Computed values

Sc6HfZr2 (C2/m)
functional: DFT (r2SCAN)
elastic modulus c46: 6.0 GPa

monoclinic Y2NiB4O10 (#14)
functional: r2SCAN+U
elastic modulus c46: 1.2 GPa

Y2RhIrGe2 (Pmc21)
functional: DFT (r2SCAN)
elastic modulus c44: 67.2 GPa
elastic modulus c55: 71.6 GPa
elastic modulus c66: 85.8 GPa

hexagonal Ba2NiAuAs2 (#187)
functional: r2SCAN+rVV10
elastic modulus c11: 120 GPa
elastic modulus c12: 59.7 GPa
elastic modulus c13: 34.6 GPa
elastic modulus c33: 96.4 GPa
elastic modulus c44: 31.8 GPa

monoclinic TaMoO5 (#15)
functional: r2SCAN+U
elastic modulus c44: 45.4 GPa
elastic modulus c55: 161 GPa
elastic modulus c66: 58.5 GPa
elastic modulus c15: 183 GPa
elastic modulus c25: -64.3 GPa
elastic modulus c35: 7.4 GPa

monoclinic CdAl4O7 (#15)
functional: DFT (r2SCAN)
elastic modulus c44: 62.1 GPa
elastic modulus c55: 50.4 GPa
elastic modulus c66: 34.7 GPa
elastic modulus c15: 13.0 GPa
elastic modulus c25: 5.3 GPa
elastic modulus c35: -26.4 GPa

tetragonal Ba2MgZn4Si3 (#115)
functional: DFT (r2SCAN)
elastic modulus c11: 105 GPa
elastic modulus c12: 32.7 GPa
elastic modulus c13: 38.8 GPa
elastic modulus c33: 95.5 GPa
elastic modulus c44: 48.3 GPa
elastic modulus c66: 44.4 GPa

trigonal Mg2Ga2Se4S (#164)
functional: r2SCAN+rVV10
elastic modulus c11: 103 GPa
elastic modulus c12: 37.7 GPa
elastic modulus c13: 14.6 GPa
elastic modulus c33: 56.7 GPa
elastic modulus c44: 14.3 GPa
elastic modulus c14: 2.3 GPa

monoclinic MoAs2 (#12)
functional: DFT (r2SCAN)
elastic modulus c46: 29.1 GPa

tetragonal YNbSi (#139)
functional: DFT (r2SCAN)
elastic modulus c11: 140 GPa
elastic modulus c12: 132 GPa
elastic modulus c13: 53.6 GPa
elastic modulus c33: 197 GPa
elastic modulus c44: 73.2 GPa
elastic modulus c66: 104 GPa

Fe3Ir5 (Cmmm)
functional: DFT (r2SCAN)
elastic modulus c11: 395 GPa
elastic modulus c12: 223 GPa
elastic modulus c13: 224 GPa
elastic modulus c22: 407 GPa
elastic modulus c23: 190 GPa
elastic modulus c33: 407 GPa

monoclinic Ba3Zn4Si2 (#12)
functional: DFT (r2SCAN)
elastic modulus c44: 27.0 GPa
elastic modulus c55: 20.0 GPa
elastic modulus c66: 26.7 GPa
elastic modulus c15: -3.6 GPa
elastic modulus c25: 3.9 GPa
elastic modulus c35: -1.0 GPa